Computed values

Calculations on the Cl_i defect in a-O-Zr (33.3 at.% Zr, balance O) (site average) with HSE06 (remark: this method failed its lab check; a learned potential made the glass) yield a transition level above valence band (+1/0) of 2.16 eV, a transition level below conduction band (+1/0) of 3.05 eV, a transition level above valence band (0/-1) of 1.37 eV, a transition level below conduction band (0/-1) of 3.84 eV, a transition level above valence band (+1/-1) of 1.77 eV and a transition level below conduction band (+1/-1) of 3.44 eV.
Calculations on the Zr_Si defect in a-Si-N-O (40 at.% N and 20 at.% O, balance Si) (site average) with HSE06 (remark: this method failed its lab check in oxides; a learned potential made the glass) yield a transition level above valence band (0/-1) of 3.69 eV and a transition level below conduction band (0/-1) of 1.00 eV.
Calculations on the Pt_i defect in a-O-Hf (33.3 at.% Hf, balance O) (site average) with HSE06 (remark: this method failed its lab check; a learned potential made the glass) yield a transition level above valence band (+2/0) of 2.59 eV and a transition level below conduction band (+2/0) of 3.03 eV.
With r2SCAN, we obtain for the Pb_Si defect in a-Si3N4 (site average) (remark: the same calculation in HSE06 failed its lab check in oxides; a learned potential made the glass) a transition level above valence band (+1/0) of -0.05 eV, a transition level above valence band (0/-1) of 1.17 eV, a transition level above valence band (-1/-2) of 1.18 eV and a transition level above valence band (0/-2) of 1.18 eV.